Computed values

When a sulfur-on-cadmium antisite defect (S_Cd) in Hg3CdS4 (Pmn21) (growth conditions most conducive to defect formation) is calculated with r2SCAN+rVV10 with HSE06 band edges (remark: further charges may be stable), the formation energy with Fermi level in mid gap is 1.41 eV. When the gallium vacancy (V_Ga) in Sc3GaO6 (R-3) (3b site (0, 0, 0.5), under growth conditions most favorable to the defect) is calculated with r2SCAN with HSE06 band edges, the formation energy with Fermi level in mid gap is 1.89 eV. We ran r2SCAN with HSE06 band edges on a titanium-on-indium antisite defect (Ti_In) in In2Ti2O7 (C2/m) (growth conditions most conducive to defect formation) (remark: further charges may be stable) and found that its formation energy with Fermi level in mid gap is -0.69 eV. We ran r2SCAN with HSE06 band edges on the oxygen vacancy (V_O) in delafossite CuScO2 (R-3m) (growth conditions most conducive to defect formation) (remark: further charges may be stable) and found that its formation energy with Fermi level in mid gap is 4.07 eV.